DFT results

DFT (r2SCAN) run on Al2Hf (No. 227) finished: magnetic moment = 0.00 μB per atom
DFT (r2SCAN) run on RhBaSb2 (No. 63) finished: density = 7.32 g/cm³, energy above competing phases = -5 meV/atom, cohesive energy = 4.03 eV/atom, states at Fermi level = 0.44 per eV per atom
DFT (r2SCAN) run on Hf5Si4 (No. 92), zinc at an interstitial site finished: binding energy of one added Zn atom = -2.73 eV, voltage for one added Zn atom = -1.37 V, volume that one added Zn atom takes up = 17.7 Å³, change of the cell's net moment with one Zn atom added = 0.00 μB
the study of a defect in HSE06 (with r²SCAN+rVV10's lattice and size correction) run on CdC2O2N2H6I2 (No. 2), substitutional chlorine impurity at the oxygen site finished: defect's donor level by HSE06, below the conduction-band bottom = 2.20 eV, defect's acceptor level by HSE06, above the valence-band top = 1.84 eV, defect's deepest level by HSE06, from the nearer band edge = 1.84 eV
evGW0 run on MgZrN2 (I41/amd) finished: calculated band gap = 1.73 eV
DFT (PBEsol) run on ZnPt6Ta (No. 123) finished: magnetic moment = 0.00 μB per atom
DFT (r2SCAN) run on Ho5Pt2Te2 (Cmce), neutral Pt vacancy, Pt-rich finished: formation energy = 4.07 eV
DFT (r2SCAN) run on Hf3BN2 (No. 63) finished: mean surface energy of the equilibrium shape = 1.76 J/m², share of the equilibrium shape on its main form of face = 58.1 %, flatness of the equilibrium shape = 1.31, elongation of the equilibrium shape = 1.02, formation energy of a 5 nm particle = -1.340 eV per atom
DFT (PBEsol) run on Pt2Ni12Si7 (No. 174) finished: magnetic moment = 0.00 μB per atom
DFT (r2SCAN) run on Zn7PtO16 (No. 148) finished: formation energy = -0.71 eV per atom
HSE06+D3 run on Ag2HgGeTe3S (Cm) finished: magnetic moment = 0.00 μB per atom
r²SCAN+rVV10 run on Pb2TeO5 (No. 15) finished: formation energy = -1.33 eV per atom
DFT (r2SCAN) run on V2ReC (Cmcm) finished: magnetic moment = 0.00 μB per atom
an optimally tuned hybrid (PBE-based, with a spin-orbit correction) run on Sr3B6O11F2 (No. 4) finished: calculated excess of the least direct gap over the band gap, by the optimally tuned hybrid = 0.00 eV
DFT (r2SCAN) run on Ir3Rh7 (No. 12), dilute solid solution of tin finished: heat of solution of Sn = -0.87 eV, heat of solution of Sn at saturation = 0.27 eV, change of volume by one atom of Sn = 4.8 Å³
DFT (r2SCAN) run on Ra3Sn2O7 (I4/mmm) finished: magnetic moment = 0.00 μB per atom